First-principles data

| Compound | Symmetry | Method | Result |
|---|---|---|---|
| rhombohedral In3AgTl2F12 | R-3m | r2SCAN+SOC | r2SCAN gap with SOC 3.60 eV |
| cubic AlZnPtTi | F-43m | r2SCAN | optical reflectivity R at 450 nm 38 %; optical reflectivity R at 550 nm 47 %; optical reflectivity R at 633 nm 52 %; optical reflectivity R at 650 nm 53 % |